Computed values

Calculations on intermetallic AuCu₃Sn₄ in Pmma (biaxial ε∥ = +1%, (001) plane) with DFT-r2SCAN yield a calculated energy gap of 0.00 eV.
With DFT-PBE, we obtain for Fe2Pt3PdNi2 in Pmm2 a density of states within about 0.2 eV of the Fermi energy of 0.885 states/eV per atom, a near-EF spin polarization of -55.75 % and a max. atomic spin moment ms of 3.163 μB.
Calculations on Cd₄SeTe₃ in P4/mmm with DFT-PBE yield a volume per atom of 27.8 Å³/atom.
Calculations on magnesium zinc oxide (Mg₂Zn₃O₅) in Imm2 with DFT (LDA) yield a hole effective mass (harmonic mean over directions) of 1.198 mₑ.